Simulation summary

adsorbate-free Co (0001) facet, adsorbed product of the step SiH3* → SiH2* + H* (earlier: SiH4 dissociates at its bond to H), surface coverage 1.19 nm⁻²
functional: r2SCAN on r2SCAN+rVV10 geometries
remark: the product may have lower forms
work function (WF) of the surface with the adsorbed species: 4.59 eV

adsorbate-free W (110) facet, reacted CF2 (split into CF (on W) and F (on W)), surface coverage 0.88 nm⁻²
functional: r2SCAN on r2SCAN+rVV10 geometries
remark: other products may be lower
work function (WF) of the surface with the adsorbed species: 5.09 eV

bare CoSi2(111), ending in a Si-Co-Si trilayer, reacted TiBr4 (split into Br3Ti (on Co and Si) and Br (on Co and Si)), coverage 0.91 per nm²
functional: r2SCAN on r2SCAN+rVV10 geometries
remark: other products may be lower
work function (WF) of the surface with the adsorbed species: 5.22 eV

clean, distorted cubic TaN(100) surface, intact adsorbed SiHCl3, surface coverage 0.65 nm⁻²
functional: r2SCAN on r2SCAN+rVV10 geometries
remark: the thin slab distorts; the surface is metastable, as it has a lower form; partly dissociated, with a bond stretched by over 18%; at best metastable, as a reacted form is lower
work function (WF) of the surface with the adsorbed species: 3.87 eV

adsorbate-free Pd (111) facet, reacted trisilylamine (split into H6NSi3 (on Pd) and 3 × H (on Pd)), surface coverage 0.95 nm⁻²
functional: r2SCAN on r2SCAN+rVV10 geometries
remark: other products may be lower
work function (WF) of the surface with the adsorbed species: 4.87 eV

ruthenium (0001) bearing a complete H adlayer in the fcc positions, reacted Ta(NtBu)(NEt2)3 (turned into C16H40N4Ta (with H from the slab, with no bond to the surface)), surface coverage 0.63 nm⁻²
functional: r2SCAN on r2SCAN+rVV10 geometries
remark: other products may be lower
work function (WF) of the surface with the adsorbed species: 3.18 eV

bare Rh(111), reacted Cr(CO)6 (split into C4CrO4 (on Rh) and 2 × CO (on Rh)), coverage 1.01 per nm²
functional: r2SCAN on r2SCAN+rVV10 geometries
remark: other products may be lower
work function (WF) of the surface with the adsorbed species: 5.97 eV

bare, unpassivated NiSi(010) (space group No. 62, Pnma setting, b shortest), intact adsorbed SF4, surface coverage 0.89 nm⁻²
functional: r2SCAN on r2SCAN+rVV10 geometries
remark: the thin slab distorts; the surface is metastable, as it has a lower form; at best metastable, as a reacted form is lower
work function (WF) of the surface with the adsorbed species: 5.43 eV

adsorbate-free Cu (111) facet, adsorbed product of the step AlMe* → Al* + Me* (earlier: AlMe3 monomer dissociates at its bond to Me, then the fragment gives Me to the face), surface coverage 1.14 nm⁻²
functional: r2SCAN on r2SCAN+rVV10 geometries
remark: the product may have lower forms
work function (WF) of the surface with the adsorbed species: 4.53 eV